With MS2, we obtain for Ca4Ni (space group Pm-3m) a V/N of 34.8 Å³ per atom.

Calculations on Sr2TiPtO6 (space group I4/m) with SCAN+rVV10 yield a V/N of 12.0 Å³ per atom.

Calculations on Ti2PtNiGe2 (space group R3m) with MACE-MPA-0 (machine-learned potential) yield a V/N of 16.7 Å³ per atom.

Calculations on SrTiSi2O7 (space group Cmcm) (+1.5% uniaxial strain along [001]) with r²SCAN+D3(BJ)-ATM yield a V/N of 12.4 Å³ per atom.